Calculated properties

Calculations on the gas-phase reaction Ru(cyclo[CHCHCHCHN])(EtCp) + SiF(OSiH3)3 → Ru(cyclo[CHCHCHCHN])F + Si(OSiH3)3(cyclo[C(CH2CH3)CHCHCHCH]) (second reactant: a molecular model of a fluoride; surface modeled: silica) with ωB97X-D3(BJ) yield a Ru-F distance (new bond, first product) of 1.89 Å, a first-product Mayer bond order for the newly created Ru–F bond of 0.69, a Hirshfeld atomic charge of ruthenium in product 1 of 0.43 e, a Si-C bond length in the second product (bond formed by the reaction) of 1.88 Å, a Mayer bond order of the new Si-C bond in the second product of 0.92 and a Hirshfeld charge q(Si) at the reaction site of product 2 of 0.55 e.
With ωB97X-D3(BJ), we obtain for the product-side complex on the gas-phase ligand-exchange pathway from RuF5 + SiCl4 to RuClF4 + SiCl3F (spin multiplicity 4) an interatomic distance R(Ru-F) for the bond cleaved during the reaction of 2.29 Å, a Ru-F Mayer bond order (bond broken by the reaction) of 0.16, an interatomic distance R(Si-Cl) for the bond cleaved during the reaction of 5.67 Å, a Si-Cl Mayer bond order (bond broken by the reaction) of 0.00, a Ru-Cl internuclear distance for the bond formed in going from reactants to products of 2.15 Å and a Ru-Cl MBO (bond formed on reaction) of 1.22.
Calculations on the gas-phase silylation TS for RuOF4 + SiH2Cl2 → RuO(SiHCl2)F3 + HF (S = 0 pathway) with ωB97X-D3(BJ) yield a breaking Ru–F bond length of 2.02 Å, a bond order (Mayer) of the Ru–F bond undergoing cleavage of 0.54, a breaking H–Si bond length of 1.72 Å, a bond order (Mayer) of the H–Si bond undergoing cleavage of 0.37, a r(Ru–Si) for the bond being formed of 2.77 Å and a Mayer bond order of the developing ruthenium–silicon bond of 0.45.